Compound	Space group	Case	Theory	Remark	Formation energy E_f [eV]
Sr2InAl7	C2	neutral missing strontium atom (v_Sr), 30-atom host supercell, chemical potentials taken from the elemental phases	PET-MAD-S 1.6 (machine-learned potential)	-	2.92
In2Ga2Se3Te	P3m1	neutral missing tellurium atom (v_Te), -3% biaxial epitaxial strain on (0001) (ordered-phase indexing), 32-atom simulation cell, elemental phases as reference	PET-OMat-S+D3(BJ) (machine-learned potential)	-	0.54
In3AlO6	R3	neutral native aluminum interstitial (Al_i), 40-atom host supercell, chemical potentials taken from the elemental phases	DFT (PBEsol)	-	1.49
Li2AgSn	F-43m	neutral missing silver atom (v_Ag), 32-atom host supercell, chemical potentials taken from the elemental phases	DFT (PBE)	-	1.12
ZrTiN	Pmn21	neutral missing titanium atom (v_Ti), 24-atom host supercell, chemical potentials taken from the elemental phases	r2SCAN+rVV10	doubtful: it includes the strain energy of another functional's geometry	3.96
SiO2	Cm	neutral missing oxygen atom (v_O) (site 13 of 14), supercell of 36 atoms, under oxygen-rich conditions	TPSS	doubtful: it includes the strain energy of another functional's geometry	5.49
MoGeSi	I4mm	neutral Mo vacancy, 27-atom cell, from the pure elements	DFT (PBEsol)	-	3.16
TiTaNbC3	Pm	neutral missing titanium atom (v_Ti) (site 2 of 2), 24-atom host supercell, chemical potentials taken from the elemental phases	SevenNet-l3i5 (machine-learned potential)	-	6.07